DFT results

(0001) face of wurtzite-structure ZnO after hydroxylation, carrying 5.6 OH bridges per nm², surface Zn atom (bonded to 4 O; 1.4 Å below the adsorbate-free surface's top heavy atom) beside the adsorbed product of the step OH* + NH3 → NH2* + H2O, surface coverage 0.92 nm⁻² by PBEsol ΔSCF on r2SCAN+rVV10 geometries (remark: the slab has an unscreened polarization field; the slab's own field lowers the top's lines by roughly 0.2 eV against the substrate's; its calibration, in a metal, may not carry over; the product may have lower forms) => Zn 2p3/2 core-level binding energy (CLBE, from the surface's pre-adsorption vacuum level, aligned to one measured peak) 1024.70 eV
transition state of the gas-phase ligand exchange MoCp2Cl2 + BH3 → MoHCp2Cl + BH2Cl, on the S = 0 spin surface by ωB97X-D3(BJ) => unsigned imaginary frequency ν$_{i}$ 509 1/cm, Hirshfeld charge of the first reactant fragment 0.43 e
polar orthorhombic HfO$_{2}$ (space group 29) with cation-site Gd at 6.25% and compensating O vacancies on 1.56% of the O sublattice, ε = +2% (biaxial), (111) film, Hf$_{30}$Gd$_{2}$O$_{63}$ SQS supercell, uniform P reversal, spacer and polar layers trading places by LDA (remark: not checked against measurements) => ΔE(reversed − initial), same dopant site occupancy 13.9 meV per formula unit, spontaneous polarization P$_{s}$ (half the switched charge along c) 45.3 μC cm⁻²
the reaction CHNH2* → CHNH* + H* on Al/Cu-terminated θ-CuAl2(101) by optB88-vdW//rev-vdW-DF2 (remark: the same calculation in rev-vdW-DF2 missed its lab check) => activation barrier relative to the adsorbed reactant 1.06 eV
AlN, molybdenum dopant on an aluminum site, charge +2, spin 1/2, about Cs symmetry, nucleus: Al with 4 N at 1.85 to 1.95 Å, 3.17 Å from the atom with the most spin, mean of 2 alike by DD-PBE0 on HSE06 geometries (remark: the isotropic part lacks core polarization) => ²⁷Al Fermi contact coupling A$_{iso}$ 16.3 MHz, ²⁷Al dipolar hyperfine coupling b (A$_{∥}$ = a$_{iso}$ + 2b) 1.60 MHz
reactant complex of the gas-phase protolysis Si(CH3)3(N(CH3)2) + CH3CH2OH → Si(CH3)3(OCH2CH3) + HN(CH3)2, spin multiplicity 1 by ωB97X-D3(BJ) => silicon–nitrogen distance for the bond that the reaction cleaves 1.75 angstrom, Si-N MBO (bond broken on reaction) 0.96, hydrogen–oxygen distance for the bond that the reaction cleaves 0.98 angstrom, H-O MBO (bond broken on reaction) 0.95, Si–O distance (bond formed in the reaction) 3.75 angstrom, Mayer bond order of the Si–O bond formed in the reaction 0.00
(Sr, Nb):HfO$_{2}$, antipolar orthorhombic Pbca, Sr/(all cations) = 3.12%, Nb/(all cations) = 6.25%, zero stress, one Hf$_{29}$Nb$_{2}$SrO$_{64}$ special quasirandom structure (SQS) by r2SCAN+rVV10 => effective coordination of Nb atoms 6.6, average first-shell bond length of Nb 2.048 angstrom, effective coordination of Hf atoms 6.8, average first-shell bond length of Hf 2.133 angstrom, effective coordination of Sr atoms 6.9, average first-shell bond length of Sr 2.380 angstrom
missing Ga atom near the Al$_{2}$O$_{3}$/Ga-terminated GaAs(001) interface, 3.2 Å into the GaAs from interface 1, the upper cation-terminated (001) face of GaAs against Al2O3, at a site bonded to 4 As, Fermi level at the VBM of GaAs, against α-Ga by r2SCAN (remark: one site in one model; includes a wider rearrangement of the stack; not checked against measurements) => formation energy (q = -1) 3.21 eV
Ru(0001), with a quarter layer of O in hcp hollows (2×2), band of the antisymmetric C-H stretch of CH3 bonded to N (the highest in wavenumber of 3 such; 9 modes per cell) at the reacting site after the step Hf(NMe2)4 → Hf(NMe2)3* + NMe2*, cell area 1.0 nm² by rev-vdW-DF2 (remark: such values missed their lab check in r2SCAN+rVV10; the product may have lower forms) => intensity-weighted average harmonic wavenumber 2980 1/cm
aqueous cleavage of the Ge-Ge bond of Ge(OH)2-Ge on an edge of a ten-atom cage cut from germanium and capped with H, as on a (100) face (a cluster model of germanium) by water, 3 additional explicit water molecules, pure water, direct pathway without an adduct by r2SCAN-D4/SMD//B3LYP-D4 (remark: this method missed its lab check; rough, as its top isn't a saddle; ωB97M-V's barriers for Ge and SiGe are far above those from measured etch rates) => activation free energy at 25 °C (largest rise from the reactants or any earlier minimum) 120.9 kJ/mol, log10 k (Eyring, per bond, k in s⁻¹, 25 °C, pure water) -8.4
luzonite Ga$_{3}$AlAs$_{4}$, vanadium dopant on an aluminum site, ordered phase of the alloy by HSE06 (remark: this method missed its lab check on levels) => ZPL energy for hole capture by the -1 charge state 1.36 eV, Franck–Condon shift for hole capture at charge -1 0.17 eV, ⟨ħω⟩ (h⁺ capture, initial q = -1) 22 meV, lower-bound Huang-Rhys factor for capture of a hole by the defect with charge -1 7.7, classical hole capture barrier from the configuration coordinate diagram (initial charge -1) 2.07 eV, vertical emission energy for radiative hole capture by the -1 state 1.19 eV
NbC in No. 225, interstitial manganese (Mn$_{\mathrm{i}}$) diffusion by RPBE on r2SCAN geometries (remark: not checked against measurements; the ideal crystal is unstable in this method) => activation energy for migration in three dimensions 1.64 eV, solution energy at the highest saddle point, relative to bulk Mn 6.37 eV
amorphous In-Ga-Zn-O (In:Ga:Zn = 1:4:1), Ga atom (bonded to 4 O; 3.18 Å from the defect) at an O vacancy holding one H (charge +1; as H on metal; the missing O was bonded to 1 In and 3 Ga; nearest metals Ga at 1.9 Å, Ga at 2.1 Å, Ga at 2.5 Å, In at 2.5 Å and Ga at 3.2 Å) by r2SCAN (remark: not checked against measurements; a learned potential made the glass; without the cell's charged background, about 0.2 eV higher per unit of positive charge; with the core hole its sign may differ) => initial-state Ga 1s core-level shift (CLS) from the mean Ga binding energy in the defect-free film -0.01 eV, initial-state ΔBE(Ga 1s) vs. the same atom without the defect 0.10 eV
cassiterite (SnO$_{2}$), zinc dopant on a tin site, spin magnetic moments of 3 and 2 μB in charge states +1 and 0, respectively by DD-r2SCAN (remark: the same atoms are lower as another defect; such values missed their lab check) => Franck–Condon shift d$_{FC}$ in charge state +1, from the geometry of charge state 0 1.16 eV, electron–phonon coupling strength (Huang–Rhys factor) in charge state +1, from the geometry of charge state 0 37, energy of the effective phonon mode at charge +1, 1D configuration coordinate for the +1/0 transition 26 meV, Franck–Condon shift d$_{FC}$ in charge state 0, from the geometry of charge state +1 1.27 eV, electron–phonon coupling strength (Huang–Rhys factor) in charge state 0, from the geometry of charge state +1 37, energy of the effective phonon mode at charge 0, 1D configuration coordinate for the +1/0 transition 29 meV
a single Sb adatom at a B step (with a triangular microfacet) of Cu(111) by RPBE => step-foot site energy referenced to the terrace -0.578 eV
amorphous In-Ga-Zn oxide (In:Ga:Zn = 1:1:2), H atom (neighbours Zn at 1.60 Å (which has 3 O), Zn at 1.75 Å (4 O); nearest O at 2.58 and 2.63 Å) at an O vacancy holding one H (charge -1; as H on metal; the missing O was bonded to 1 Ga and 2 Zn; nearest metals Zn at 1.6 Å, Ga at 1.7 Å, Zn at 2.1 Å, Zn at 3.2 Å and Ga at 3.3 Å) by HSE06 on r2SCAN geometries (remark: such values missed their lab check, which had only other elements; a learned potential made the glass; it may ionize in a larger cell; metals trap two of the electrons, and in HSE06 such forms are almost never as stable as charge +1) => quadrupolar coupling C_Q(²H) 0.080 MHz, EFG tensor asymmetry 0.20